Calculated properties

Q: What does hybrid DFT (HSE06) give for F on O's site next to F on O's site in rutile TiO2 (P42/mnm) (charge 0, spin 1, about C2 symmetry, nucleus: Ti with 6 O at 2.00 to 2.03 Å, with the most spin, mean of 2 alike) (remark: hardly checked against measurements for such a metal; much of the isotropic part may be the PAW potential's error; the orbital term is left out, and may be large)?
A: The ⁴⁷Ti isotropic hyperfine coupling constant is 14.7 MHz.